Formula; Symmetry; Case; Method; Remark; Result
Ta/Ti(0001) (single adatom, 3% biaxial tensile strain); -; -; RPBE; "the same calculation in r2SCAN+rVV10 missed its lab check on metal adatoms; functionals disagree on its spin"; Ead, free-atom reference (negative for exothermic adsorption) -5.427 eV
first intermediate in the aqueous cleavage of the Si-O bond of SiF3-OTi(OH)3 (a cluster model of a silicate of Ti) by OH⁻; -; "3 further explicit waters, etchant at 1 mol/L, associative path; at this point: adduct"; B3LYP-D4/C-PCM; -; Si-O bond distance (bond to the leaving group) 1.651 Å
bare Ir(111); -; "C atom (in C3NiO3; bonded to O and Ni) of the adsorbed product of the step Ni(CO)4 → Ni(CO)3* + CO*, coverage 0.98 per nm²"; RPBE ΔSCF on r2SCAN+rVV10 geometries; "its lab check passed, but had no case like this; the product may have lower forms"; C 1s core-level binding energy (CLBE, Fermi-level reference, aligned to one measured peak) 285.66 eV
clean Re(0001); -; ordered monolayer of the phosphonic acid C10H6F17O3P (R-PO(OH)2 → RPO3H* + ½ H2, R = 1H,1H,2H,2H-perfluorodecyl), coverage 3.81 molecules nm⁻², 1 per surface cell; rev-vdW-DF2; "this kind of calculation missed its lab check; such changes were mostly too negative"; Φ_coated − Φ_uncoated -0.50 eV
gas-phase dissociative electron attachment e⁻ + Fe(cod) → Fe⁻ + cod; -; cod: 1,5-cyclooctadiene; B2GP-PLYP-D3(BJ)//ωB97X-D3(BJ); not checked against measurements; reaction threshold energy from thermochemistry at 0 K 0.37 eV
intermediate of the gas-phase ligand exchange Cu(dmap)2 + SiH2I2 → Cu(dmap)I + SiH2IOCH(CH2N(CH3)2)(CH3); -; "doublet, with both the old and the new bonds; dmap: 1-dimethylamino-2-propoxide"; ωB97X-D3(BJ); -; "Si–O distance (bond formed in the reaction) 1.84 Å; MBO of the Si–O bond that forms in the reaction 0.64"
W₂N; I4₁/amd, #141; freestanding 0.21 nm thick membrane with (100) surface orientation, made, 1 atom thick, at 300 K, current in the [010] direction; RPBE on rescaled r2SCAN geometries; not checked against measurements; "ballistic conductance per width G/W at -0.2 eV relative to the Fermi level 2.11 G₀/nm; ballistic conductance per width G/W at -0.1 eV relative to the Fermi level 1.98 G₀/nm; ballistic conductance per width G/W at +0.1 eV relative to the Fermi level 2.22 G₀/nm; ballistic conductance per width G/W at +0.2 eV relative to the Fermi level 1.87 G₀/nm"
AlN; P63mc; interstitial Be at the threading edge (a-type) dislocation, Burgers vector 1/3⟨11-20⟩, line along [0001], glide plane (1-100), core structure: 4 ring, one defect per 10.0 Å of line; HSE06 on r2SCAN geometries; not checked against measurements; charge transition level ε(+1/0) in the bulk, relative to the VBM 4.36 eV
aqueous-phase [Ga(C₆H₁₉N₄)(OH)(H₂O)₂]3+; -; "octahedral, singlet, ligand bound by 3 amine N, protonated at amine N; ligand, in any protonation state: triethylenetetramine"; ωB97M-V/SMD//B3LYP-D4 with no outer waters; -; "IAO charge on Ga 1.22 e; intrinsic atomic orbital charge on the triethylenetetramine ligand 1.84 e; q_IAO(OH ligand) -0.48 e; average IAO charge per water ligand 0.21 e; most positive H atomic charge (IAO) 0.443 e"
tetragonal BaTiO₃; -; Bi_Ti; DD-RSH-CAM; "the perfect host is probably unstable at 0 K; this method missed its lab check"; "highest thermodynamically stable charge state 1 e; lowest stable charge state -1 e"
amorphous InGaZnO4 of low density (4.75 g/cm³); -; O atom (neighbours Ga at 1.81 Å (which has 4 O), Zn at 1.84 Å (3 O), Zn at 1.91 Å (4 O)), defect-free, quenched sample 7, 1 eV broadening, energy scale calibrated to ZnO's measured peak; LAK with a full core hole on r2SCAN geometries; "such values missed their lab check; a learned potential made the glass"; "O K-edge absorption onset at a cross section of 0.25 Mb 532.50 eV; centre of gravity of the oxygen K-edge X-ray absorption spectrum over 528–548 eV 538.55 eV; energy of the sole O K-edge XANES peak 535.4 eV"
Ba-W co-doped m-ZrO₂ (P21/c), 6.25 cat% Ba and 6.25 cat% W; -; σ = 0, single SQS configuration, Zr₂₈Ba₂W₂O₆₄; r2SCAN+rVV10; -; mean bond length of barium atoms 2.509 Å